Simulation summary

perovskite ZnGeO3 (Pnma, orthorhombic) was studied in DFT-r2SCAN, where its unit-cell parameter a equals 5.073 angstrom, its cell parameter along the b axis equals 7.314 angstrom and its lattice parameter c equals 4.992 angstrom.